Calculated properties

intermetallic EuScBi in I4/mmm, #139 was studied in r²SCAN+rVV10, where its magnetic moment equals 2.69 μB per atom.
Within r²SCAN+rVV10, potassium aurate(III) in Pmmm, #47 is found to have a calculated density of 7.23 g cm⁻³, an energy relative to competing phases of -124 meV atom⁻¹ and a cohesion energy of 3.55 eV atom⁻¹. In the lab, it shows a density of 7.06 g/cm³ (X-ray powder diffraction).
Within HSE (33% exact exchange), SnSe:Na (N_Na = 10^19.95 cm⁻³, T_growth = 700 °C, anion share = 1) is found to have an acceptor ionization energy of 0.00300 eV.
Within r²SCAN+rVV10, cesium iridium antimonide (CsIr2Sb2) in I4/mmm, #139 is found to have a magnetic moment of 0.00 μB per atom.
Within our DFT code (PBEsol), AlN: AlN with 1 O and 2 Si added, and 2 Al removed, in charge state −2, structure 157a61 is found to have an E − E_start of -1.08 eV.
Si: silicon with 3 Si removed, in charge state −2, structure d2e148 was studied in r2SCAN, where its E − E_start equals -1.82 eV.
barium samarium indium telluride (Ba2SmInTe5) in Cmc21, #36 was studied in HSE06 (remark: 4f levels left out), where its theoretical band gap equals 1.35 eV.
Within VASP (PBEsol with hybrid band edges), GaSe:Cd (N_Cd = 10^18 cm⁻³, T_growth = 900 °C, anion share = 0.77) is found to have a log₁₀ of the hole density in cm⁻³ of 16.13 and a solute supersaturation Δμ of -0.139 eV.
Within VASP (PBEsol with hybrid band edges), CuI-based alloy (CuBr fraction: 20%, dopant: Na, doping level: 10^16.5/cm³, growth temp.: 350 °C, anion share: 0.81) is found to have a log₁₀ of the hole density in cm⁻³ of 18.93 and a log10 of the compensating charge density in cm⁻³ of 18.41.
titanium tin oxide (TiSnO4) in Cmmm, #65 was studied in r²SCAN+rVV10, where its average electron effective mass equals 0.80 mₑ.
Within PBE, the Si–NH–Si dimer with NC on the left and CH3 on the right at −1% applied strain is found to have a strain and steric energy of 0.72 eV per dimer and an IE of 5.65 eV.
The (0001) facet of sodium copper antimonide (NaCu4Sb2) in R-3m, #166 (another cut) was studied in r2SCAN, where its surface energy σ equals 0.50 J m⁻².
Within PBE, the (0001) facet of barium thorium gold silicide (BaTh2Au3Si3) in P-6m2, #187 is found to have a surface energy σ of 0.77 J m⁻².
Cu2O, doped with 10^18 cm⁻³ Na, grown at 1100 °C with anion share 1 and 10^−2 bar of hydrogen, annealed at 400 °C was studied in VASP (PBEsol) (remark: hydrogen from H2 or its compound with the anion, whichever gives it the lower chemical potential), where its acceptor ionization energy equals 0.145 eV.
SnInPt2La2Ge2 in Immm, #71 was studied in r2SCAN, where its calculated density equals 9.47 g cm⁻³, its energy relative to competing phases equals 16 meV atom⁻¹, its cohesion energy equals 5.03 eV atom⁻¹ and its total DOS at the Fermi energy equals 0.38 per eV per atom.
Within r2SCAN, iridium tin boride (Ir4SnB4) in P42/n, #86 is found to have a magnetic moment of 0.00 μB per atom.
Within HSE06, indium trichloride in R-3c, #167 is found to have a theoretical band gap of 3.41 eV.
intermetallic LaCu2(10-11) in P6/mmm, #191 was studied in RPBE, where its N adsorption energy (RPBE) equals -0.86 eV.
intermetallic YScNi in P4/mbm, #127 was studied in r2SCAN, where its volume equals 21.5 A^3/atom.
Within r2SCAN, ZrTi2Al in Cmcm is found to have a volume of 18.2 A^3/atom.
Within r2SCAN, the (100) facet of potassium beryllium oxide (K2BeO2) in P21/c, #14 is found to have a surface energy σ of 0.42 J m⁻².
Within r2SCAN, MgTeO4 in I41md, #109 is found to have a magnetic moment of 0.00 μB per atom.
Within HSE06, PbCuAsS3 in Pmn21 is found to have a theoretical E_g (direct) of 1.68 eV. When it is measured, the band gap is 1.33 eV (295 K).
Within r2SCAN, calcium titanium sulfide (Ca2TiS4) in Cmm2, #35 is found to have a ΔH_f of -2.00 eV atom⁻¹.